Computed values

## PtPd3 in P-6m2, Cu substituting for Pt, 1 in 9
r²SCAN results
length of lattice vector a: 2.752 Å
lattice constant c: 9.095 Å
average of the 12 shortest interatomic distances from the doping site: 2.733 Å
relative change in mean atomic volume: -0.601 %

## Ni₂Ga₂Al, (11-20)-oriented film, ~8 Å thick, indexed on the ordered crystal's axes, outermost Al replaced by In
HISS results
computed E_gap: 0.00 eV